{"formula": "VH4O2Cl2", "sg": "C2/m", "xc": "r2SCAN", "remark": "not the ground state", "maximum site-projected spin moment [Bohr magnetons]": 2.407}
{"formula": "Mn₃ZnTe₄", "sg": "R3m", "xc": "LDA", "remark": "not the ground state", "maximum site-projected spin moment [Bohr magnetons]": 4.212}
{"formula": "alpha-FeBiO₃", "case": "-2% biaxial strain parallel to (101̄0)", "xc": "r2SCAN", "maximum site-projected spin moment [Bohr magnetons]": 3.866, "E_strain [meV/atom]": 4.511, "average in-plane stress (tensile positive) [GPa]": -3.067, "measured": "unstrained FeBiO3 (R3c): ordered moment 3.8 μB (for Fe, approximate)"}
{"formula": "CaFeOTe", "sg": "P21/m", "xc": "r2SCAN+rVV10", "remark": "doubtful: differences from other cells or methods may come from unequal k-meshes, smearings or other settings", "maximum site-projected spin moment [Bohr magnetons]": 3.195}
{"formula": "MoNaCsCl₆", "sg": "P312", "case": "+2.4% biaxial strain parallel to (0001)", "xc": "r2SCAN", "maximum site-projected spin moment [Bohr magnetons]": 1.522, "E_strain [meV/atom]": 2.242, "average in-plane stress (tensile positive) [GPa]": 0.425}
{"formula": "AgNi2AlO4", "sg": "I-42m", "case": "-1.2% biaxial strain in the (110) plane", "xc": "PBEsol+U", "maximum site-projected spin moment [Bohr magnetons]": 1.643}
{"formula": "MoVSe₄", "sg": "P6̄m2", "xc": "r2SCAN", "maximum site-projected spin moment [Bohr magnetons]": 1.120}
{"formula": "Na2MnSnS4", "sg": "I-4", "xc": "SCAN+rVV10", "maximum site-projected spin moment [Bohr magnetons]": 4.371}